Simulation summary

Formula & Space group & System & Theory & Remark & Result \\
\hline
C1 N1 Ti2 & I4_1/amd & Zn_i diffusion, an ordered alloy & DFT-r2SCAN & - & Bader charge of Zn (in the lowest state) 0.66 e; magnetic moment of Zn (in the lowest state) 0 μB; relaxation volume (in the lowest state) 19.3 Å³; shortest Zn-N distance (in the lowest state) 1.92 Å; shortest Zn-C distance (in the lowest state) 1.94 Å; shortest Zn-Ti distance (in the lowest state) 2.22 Å \\
near-interface O vacancy with 2 Al replacing 2 adjacent Hf, for monoclinic HfO2(001) on amorphous SiO2 & - & 0.2 Å into the monoclinic HfO2 from interface 1 & TASK & one site in one model; shallow levels aren't counted; a nearby site is lower; a lower state of another sort isn't counted; includes a wider rearrangement of the stack & stable charge with the Fermi level at the VBM of monoclinic HfO2 1 e; stable charge with the Fermi level at the CBM of monoclinic HfO2 -2 e \\
h-BN & P6_3/mmc & C_B–Mg_B complex, at the measured lattice, charge -1, spin 1/2, about C1 symmetry, nucleus: B with 3 N at 1.40 to 1.49 Å, 2.46 Å from the atom with the most spin & r²SCAN on HSE06 geometries & this charge is never the stable one & quadrupole coupling eQVzz/h of ¹¹B 2.94 MHz; net spin on the atom (in its Voronoi cell) 0.113 electrons \\
thermal ALD cycle Co2(CO)8 → purge → SiH2Cl2 → purge for CoSi2 on the Co/Si-terminated (110) surface of CoSi2 & - & doses: 10 Pa for 2 s then 100 Pa for 10 s, with 5 s purges & a mean-field microkinetic model on RPBE//rev-vdW-DF2 (worse than guessing on published processes) & this model missed its lab check; growth from the precursor alone may be false; the model has no sink for the precursor's carbon, so any that stays limits growth; some by-products' volatility is assumed; saturation is unsure, as dense layers rebuild the surface; no growth of CoSi2, with solid C favoured; that may be false, as this functional puts deposition too far uphill & net Co growth per cycle (100 °C) 0.019 atoms/nm²; net Si growth per cycle (100 °C) 0.019 atoms/nm²; net Co growth per cycle (200 °C) 0.025 atoms/nm²; net Si growth per cycle (200 °C) 0.00 atoms/nm² \\
Si(100)-(2×1), with one OH and one H on each dimer, and every OH on the same side of the row & - & Hf atom (in C16H41HfN4; bonded to 4 N, and to O of the surface) of reacted Hf(NEt2)4 (turned into C16H41HfN4 (with H from the slab, on O)), coverage 0.42 per nm² & r²SCAN ΔSCF on r²SCAN+rVV10 geometries & not checked against measurements; the surface is metastable, as it has a lower form; other products may be lower; less sure for a transition metal in a compound & core-level Hf 4f7/2 binding-energy shift (relative to Hf bonded to 4 N in gaseous Hf(NEt2)4) 0.12 eV; initial-state part of the Hf 4f7/2 shift (relative to Hf bonded to 4 N in gaseous Hf(NEt2)4) 1.10 eV; final-state (screening) part of the Hf 4f7/2 shift (relative to Hf bonded to 4 N in gaseous Hf(NEt2)4) -0.98 eV \\
(100) surface of HfF4 & - & top Hf atom (originally bonded to 6 F) carrying 3 dmae (the surface has 3 F fewer; dmae = 2-dimethylaminoethoxide), 1.52 nm² cell & r²SCAN+rVV10 & a state may be metastable & Bader charge of the Hf atom 2.80 e; total Bader charge of the ligands -1.61 e; outward displacement of the Hf atom 0.11 Å; length of the Hf atom's shortest bond to the surface 2.11 Å; number of the Hf atom's remaining bonds to the surface 4 \\
m-HfO2 & - & La_Hf–Nb_Hf complex, in its lowest form at each charge & DFT-HSE06 & the supercell may bias an open shell's anisotropy; not checked against measurements & transition level above the valence band top at a hydrostatic volume change of -1.5% (+1/0) 0.616 eV; transition level above the valence band top at a hydrostatic volume change of +1.5% (+1/0) 0.638 eV; transition level above the valence band top at -2% biaxial strain in the (001) plane (+1/0) 0.720 eV; transition level above the valence band top at +2% biaxial strain in the (001) plane (+1/0) 0.549 eV; transition level above the valence band top at -1% strain under uniaxial stress along [100] (+1/0) 0.682 eV; transition level above the valence band top at +1% strain under uniaxial stress along [100] (+1/0) 0.550 eV \\
gaseous Mo(MeCp)(CO)2 & - & name: dicarbonyl(methylcyclopentadienyl)molybdenum & PBE0-D3(BJ)//ωB97X-D3(BJ) & - & adiabatic electron affinity 1.56 eV \\